{"formula": "tetragonal CuHfY", "sg": "P4/nmm, no. 129", "xc": "DFT-HSE06", "calculated band-gap energy [eV]": 0.00}
{"formula": "orthorhombic AlB2N3", "sg": "Imm2, no. 44", "xc": "MN15", "calculated band-gap energy [eV]": 6.09}
{"formula": "tetragonal AuCs3Br2", "sg": "I4/mmm, no. 139", "xc": "DFT-PBEsol", "compression modulus [GPa]": 12}
{"formula": "triclinic AuKSe2O8", "sg": "P-1, no. 2", "case": "on the lattice of RbAuSe2O8", "xc": "DFT-r2SCAN", "low-frequency dielectric constant": 9.0}
{"formula": "orthorhombic InTlKBr3", "sg": "Imm2, no. 44", "xc": "DFT-HSE06", "calculated band-gap energy [eV]": 3.03}
{"formula": "tetragonal GaInAsSb", "sg": "P4mm, no. 99", "case": "-0.75% biaxial strain in the (001) plane", "xc": "DFT-r2SCAN", "cell parameter a [Å]": 3.833, "lattice parameter c [Å]": 7.003, "ρ [g/cm³]": 6.154, "mean NN distance [Å]": 2.657, "minimum first-shell coordination distance d_min of Ga [Å]": 2.717, "longest Ga bond length in the first coordination shell [Å]": 2.751}
{"formula": "1T-PdS2", "sg": "P-3m1", "xc": "r²SCAN+rVV10", "D(E) averaged from about 0.4 eV below to about 0.4 eV above E_F [states/eV per atom]": 0.301}
{"formula": "A-type Y2O3", "sg": "P-3m1, no. 164", "case": "+1.8% shear strain between [0001] and [11-20]", "xc": "DFT (LDA)", "calculated min. direct gap [eV]": 4.382, "experiment": "unstrained Y2O3 (Ia-3): band gap 5.7 eV"}